{"compound": "α-cristobalite SiO2(101) surface with 4.9 single silanols/nm²", "system": "etch step (*O)3SiF + HF(g) + MeOH(g) → (*O)2SiF2 + *OH + CH3OH(g) (HF breaking the Si-O back bond, with MeOH as the proton's relay), cell area 1.63 nm²", "method": "r²SCAN+rVV10", "vibrational zero-point correction to ΔE‡ with respect to the pre-reaction adsorption complex [eV]": -0.03, "change in zero-point energy from the separated reactants to the transition state [eV]": 0.10, "ΔE_ZPE (coadsorption of both molecules, before reaction) [eV]": 0.13, "ZPVE term in ΔEr (sep. reactants → sep. products) [eV]": 0.09}
{"compound": "clean TiN(100) surface", "system": "reaction Ru(EtCp)(dmpd) → Ru(EtCp)* + dmpd* (Ru(EtCp)(dmpd) = (2,4-dimethylpentadienyl)(ethylcyclopentadienyl)ruthenium) at a full inhibitor layer of acetylacetone (enol) (bound by Hacac → C5H7O2* + ½ H2; 3.4 per nm²), less one molecule per cell,, surface cell area 1.78 nm²", "method": "optB88-vdW//r²SCAN+rVV10", "remark": "not checked against measurements; from a constrained structure, not a true saddle; its electronic state is in doubt", "activation energy from the adsorbed state [eV]": 5.05}
{"compound": "pristine anatase TiO2(001)", "system": "etch step CH3Cl(g) → CH3 (on 1 O) + Cl (on 1 Ti) (CH3Cl breaking its C-Cl bond), 1.28 nm² supercell", "method": "transition-state theory on RPBE//r²SCAN+rVV10", "remark": "not checked against measurements", "log10 of the rate per empty site in s⁻¹ for gas-phase reactant at 1 Torr crossing the barrier at 25 °C": -15.4, "log10 of the rate per empty site in s⁻¹ for gas-phase reactant at 1 Torr crossing the barrier at 250 °C": -8.1, "log10 of the rate per empty site in s⁻¹ for gas-phase reactant at 1 Torr crossing the barrier at 600 °C": -4.0}
{"compound": "AlCu", "space_group": "#12", "system": "off-center Cl on the Al site, Al site, Wyckoff position 4i, nearest neighbor Cu at 2.50 Å, β = 125°", "method": "r2SCAN", "defect relaxation volume (240-site supercell) [Å3]": 10.7, "nearest defect atom–Al distance [Å]": 2.27, "Δr(Cl), displacement of the defect atom from the site centre [Å]": 0.89, "QTAIM charge of the Cl defect atom [e]": -0.83}
{"compound": "bare Ru(0001)", "system": "band of the antisymmetric deformation of CH3 bonded to N (mixed with the umbrella of CH3 bonded to N; the higher in wavenumber of 2 such; 2 modes per cell) at the reacting site before the step NMe2* + H* → HNMe2 (earlier: HNMe2 dissociates at a bond to H), 1.0 nm² cell", "method": "PBEsol", "remark": "not checked against measurements", "IR intensity per cell with the field normal to the surface [km/mol]": 1.3}
{"compound": "extra potassium atom in porous organosilicate glass (SiCOH) with a 2:3 methyl-to-Si ratio", "system": "q = +1, EF = Eg/2 above the VBM, average of the lowest-energy sites of all cells", "method": "PBEsol on r²SCAN geometries", "remark": "not checked against measurements; the glass is a bond-switching model", "dissolution energy relative to bulk K [eV]": -1.59, "E_sol vs. isolated K atom [eV]": -2.52}
{"compound": "gaseous CH3NHCH2CH2N(CH3)CH3", "system": "10 Pa diluted in 100 Pa N2", "method": "unimolecular rate theory on PBE0-D3(BJ)", "remark": "the same calculation in ωB97M-V missed its lab check on main-group rates", "upper bound on the total one-step unimolecular decomposition rate constant, as log10(k/s⁻¹), at 100 °C": -19.1, "upper bound on the total one-step unimolecular decomposition rate constant, as log10(k/s⁻¹), at 200 °C": -10.6, "upper bound on the total one-step unimolecular decomposition rate constant, as log10(k/s⁻¹), at 300 °C": -5.1, "upper bound on the total one-step unimolecular decomposition rate constant, as log10(k/s⁻¹), at 400 °C": -1.3, "minimum possible temperature for the overall single-step unimolecular decomposition rate to reach 0.01 s⁻¹ [°C]": 380}
{"compound": "polar orthorhombic (Pca21) HfO2 with Lu on 6.25% of the cation sites and compensating vacancies on 1.56% of the O sites", "system": "(001) film at 0% biaxial strain, one quasi-random Hf30Lu2O63 cell, single domain, axis 1 the long one and 3 along the polarization as counted from fluorite", "method": "r²SCAN+rVV10", "clamped-ion contribution to the piezoelectric constant e33 [C/m2]": 0.58, "internal-strain contribution to the piezoelectric constant e33 [C/m2]": -1.86, "clamped-ion elastic stiffness constant c33 [GPa]": 446}
{"compound": "CaBe2Ge2-type Ir2Si2Y", "system": "cell and coordinates from the r²SCAN meta-GGA", "method": "HSE06", "specific Sharvin conductance, (001) plane [×10¹⁵ S/m²]": 0.217, "specific Sharvin conductance, (100) plane [×10¹⁵ S/m²]": 0.554, "specific Sharvin conductance, (110) plane [×10¹⁵ S/m²]": 0.548, "specific Sharvin conductance, (101) plane [×10¹⁵ S/m²]": 0.525, "specific Sharvin conductance, (111) plane [×10¹⁵ S/m²]": 0.530}
{"compound": "Si0.5Ge0.5(100)-p(2×2) (clean, buckled dimers)", "system": "one impact of a neutral 25 eV Ar atom, incident along the normal, on a line that passes 0.68 Å from Ge 4.4 Å below the top and 1.25 Å from Si 5.8 Å below the top, slab at 0 K, at the moment of the greatest force on the projectile", "method": "r²SCAN+rVV10 on r²SCAN geometries", "remark": "not checked against measurements; one trajectory, not a mean", "E_pot − E_pot(slab at rest, projectile at ∞) [eV]": 17.31}
{"compound": "fcc Rh(111) / L10 TiAl(101) junction", "system": "stacking from bottom to top, 13:6 coincidence cell, strain ≤ 1%, close-packed rows rotated by 16° from one crystal to the next", "method": "LDA + Landauer transport", "remark": "the same calculation in r2SCAN missed its lab check on sharp joins of pure metals; an idealized interface; its magnetic state is unsure", "AR_↑ [fΩ m²]": 2.15, "spin-down RA product [fΩ m²]": 2.15}
{"compound": "amorphous oxide with a metal composition of In:Ga:Zn = 4:1:1", "system": "O atom (bonded to 4 In at 2.15 to 2.21 Å), pristine, quenched model 4", "method": "r²SCAN with semicore states", "remark": "such values missed their lab check; a learned potential made the glass", "C_Q (e²qQ/h) of ¹⁷O [MHz]": 2.16}
{"compound": "the gas-phase dissociation SnCl(NH2)⁺ → SnCl + NH2⁺", "method": "ωB97M-V//ωB97X-D3(BJ)", "remark": "not checked against measurements", "E_diss at 0 K [eV]": 5.32}
{"compound": "[Co(NH3)(H2O)5]²⁺(aq) ⇌ [Co(NH3)(OH)(H2O)4]⁺(aq) + H⁺(aq)", "method": "r²SCAN-D4/SMD//B3LYP-D4 with 12 explicit outer waters", "remark": "the same calculation in ωB97M-V/SMD missed its lab check; the method's mean absolute error on like measurements is 2.6 log units; a structure keeps a stray imaginary mode", "negative base-10 logarithm of the acid dissociation constant at 25 °C": 6.1}
{"compound": "magnesium-doped ZrO2 in the polar Pca2_1 phase, Mg on 3.12% of cation sites with compensating V_O on 1.56% of O sites", "system": "unstressed, one Zr31MgO63 SQS, +P to −P along the lowest unconstrained path located, 32 f.u. switched", "method": "PBEsol", "remark": "not checked against measurements", "polarization switching barrier [meV per formula unit]": 27.7}
{"compound": "gas-phase dissociative electron attachment e⁻ + MgCl(OSiMe3) → MgCl⁻ + OSiMe3", "method": "PBE0-D3(BJ)//ωB97X-D3(BJ)", "remark": "not checked against measurements", "reaction threshold energy from thermochemistry at 0 K [eV]": 3.15}